compound & symmetry & case & theory & remark & result \\
\hline
TiNb2Zn6 & P6/mmm, #191 & (10-10) slab, 12.6 Å thick layer & WC & - & density of states within about 0.2 eV of the Fermi level 0.775 states/eV per atom \\
Fe2NiGa & F-43m & (110) surface, 4.0 Å film & r2SCAN & doubtful & density of states within about 0.2 eV of the Fermi level 0.699 states/eV per atom; spin polarisation near the Fermi level -51.55 % \\